hydroxylated monoclinic HfO2(-111), with 2.3 terminal OH and 2.3 bridging OH per nm², surface Hf atom (bonded to 6 O, and to Cl of the adsorbate; 1.9 Å below the adsorbate-free surface's top heavy atom; one of 2 alike) beside intact adsorbed WCl6, coverage 0.76 per nm² by PBEsol ΔSCF on r2SCAN+rVV10 geometries (remark: its lab check passed, but had no case like this; at best metastable, as a reacted form is lower; a bond of the surface opens; less sure for a transition metal in a compound) => ΔBE(Hf 4f7/2) vs. the substrate peak 0.09 eV
CH2OH on Ir(111) in the presence of preadsorbed EtCp (1.9 ligands/nm²), 1.61 nm² cell by rev-vdW-DF2 (remark: this method missed its lab check on clean surfaces; the clean surface's cell may differ in width) => change in E_ads with respect to the pristine surface (positive = less strongly bound) 0.19 eV
reaction AlH3(N(CH3)3)* → AlH3* + N(CH3)3* on Al/Ni-terminated NiAl(110) precovered with 1.2 iPr-dad per nm², 1.64 nm² cell, iPr-dad: 1,4-diisopropyl-1,4-diazabutadiene by RPBE//rev-vdW-DF2 (remark: the barrier may be too high, as the path starts above the reactants' lowest state; the clean surface's cell may differ in width; the clean surface's value is doubtful) => transition-state energy relative to that on the clean surface, both referenced to the gas phase 1.06 eV
oxygen vacancy with an added hydrogen atom near the interface of Al2O3 deposited on GaN(0001), 1.1 Å into the amorphous Al2O3 from interface 1, the Ga face, (0001), of GaN against Al2O3 by HSE (remark: one site in one model; includes a wider rearrangement of the stack; a lower structure may be missing; not checked against measurements) => energy gain on capture of a neutral H atom from vacuum (Fermi level at the centre of the GaN gap, positive if exothermic) 2.60 eV